PBE0-D3(BJ)//ωB97X-D3(BJ) predicts that the gas-phase ion-pair formation e⁻ + VH(vinyl)3 → V(vinyl)3⁺ (rearranged) + H⁻ + e⁻ (remark: not checked against measurements) has a thermochemical threshold at 0 K of 7.76 eV. HSE06 (relaxed in HSE06) gives fluorine incorporated in place of oxygen in an amorphous oxide of In, Ga and Zn in the atomic ratio 4:1:1 (on a fourfold-coordinated O site with In neighbors at 2.05, 2.18, 2.26 and 2.46 Å in the defect-free host) (remark: a learned potential made the glass; not checked against measurements; one site in one model) an energy change on filling the oxygen vacancy from ½F$_2$ (charge +2 before and +1 after, Fermi level at the conduction band edge, negative if favourable) of -3.57 eV. harmonic transition-state theory on r2SCAN+rVV10//rev-vdW-DF2 gives the reaction Hf(NH3)CpCl3* → Hf(NH3)CpCl2* + Cl* on Hf/N-terminated HfN(100) (remark: the same calculation in rev-vdW-DF2 missed its lab check on barriers) a lg(k$_{rev}$/s⁻¹) at 300 °C, site-normalised, unit coverages of 13.1. r2SCAN meta-GGA predicts that a Zn atom (bonded to 4 O; 3.76 Å from the defect) at an O vacancy (charge +2; the missing O was bonded to 1 Ga and 3 Zn; nearest metals Zn at 2.1 Å, Zn at 2.3 Å, Zn at 2.5 Å, Ga at 3.1 Å and Zn at 3.3 Å) in amorphous Ga-Zn-O with Ga:Zn = 1:2 (remark: not checked against measurements; a learned potential made the glass; includes a lasting rearrangement of the glass; without the cell's charged background, about 0.2 eV higher per unit of positive charge; with the core hole its sign may differ) has a Zn 1s binding energy shift in the initial-state approximation, relative to the Zn mean in the pristine film of -0.22 eV and a ΔE$_B$(Zn 1s, initial state) with respect to the same site in the defect-free cell of 0.20 eV. DD-r2SCAN predicts that Zr on Si's site next to Zr on Si's site in α-quartz SiO2 (space group P3221) (net spin 0 μB at charge 0 and 1 μB at charge -1, in a metastable form at charge -1) (remark: the same atoms are lower as another defect; the pair isn't bound at some charges; such values missed their lab check) has a vertical defect-to-conduction-band transition energy, initial charge -1 of 2.98 eV, a vertical emission energy for radiative capture of a hole by the defect in charge state -1 of 7.60 eV and a Franck-Condon photoionization energy for hole release from charge 0 of 10.57 eV. PBE0-D3(BJ)/SMD//B3LYP-D4 gives the aqueous cleavage of the Si-O bond of Si(OH)3-OC(O)CH3 (a cluster model of deposited SiO2) by water (helped by H3PO4) (microsolvated by 3 extra waters, 1 mol/L etchant, associative route) (remark: this method missed its lab check) a G$_{rel}$ of the reactant complex (RC) at 25 °C, with the infinitely separated reactants set to zero of 5.0 kJ mol⁻¹, a relative Gibbs energy of intermediate 1 (adduct, 25 °C, separated reactants = 0) of 34.2 kJ mol⁻¹, a relative free energy at 25 °C of the adduct formed as the second intermediate, with the sum of the isolated reactants set to zero of 27.0 kJ mol⁻¹, a free energy of the third transition state (Si-O bond breaking) with respect to the isolated reactants at 25 °C of 39.6 kJ mol⁻¹ and a ΔG(separated reactants → product complex) at 25 °C of -13.9 kJ mol⁻¹. r2SCAN meta-GGA gives Zr on Ta's site in amorphous Ta75Si25 (mean over sites) (remark: not checked against measurements; a learned potential made the glass) an energy of substitution with Zr and Ta chemical potentials taken from the bulk elements of 0.45 eV. ωB97M-V with measured sublimation enthalpies predicts that the reaction 1/2 [RhCl(CO)2]2(g) + 1/2 H2O(g) → Rh(s) + 1/2 CO2(g) + 3/2 CO(g) + HCl(g) (remark: this method missed its lab check) has a ΔH$_{rxn}$(298 K) of 0.36 eV.